| crystal | space group | method | remark | net spin moment [μ_B/atom] |
|---|---|---|---|---|
| Os₃La₃O₁₁ | Pn3̄ | r²SCAN | the magnetic order is undecided | 0.1 |
| Sn₂BeN₂ | P2₁2₁2₁ | r²SCAN | - | 0.0 |
| Be₂Mo₂TiC₄ | R3̄m | r²SCAN | - | 0.0 |
| LaBiFe2O6 | Pmc21 | r²SCAN | - | 0.0 |
| NiBa₃Te₄ | Cmcm | r²SCAN | the magnetic order is undecided | 0.0 |
| In2VAsSe6 | P21/m | r2SCAN+rVV10 | the magnetic order is undecided | 0.2 |
| Sc₂CoSrS₆ | C2/m | r²SCAN | - | 0.0 |
| CaMgGe2 | C2/m | r²SCAN | - | 0.0 |
| CrMn2Pd | P4/mmm | r²SCAN | - | 0.0 |
| SnVF4 | Pna21 | r2SCAN+U+rVV10 | the magnetic order is undecided | 0.5 |
| Bi2MnSnS6 | P42/nnm | r2SCAN+rVV10 | - | 0.0 |
| BiMo₃ | I4/mmm | r2SCAN+rVV10 | - | 0.0 |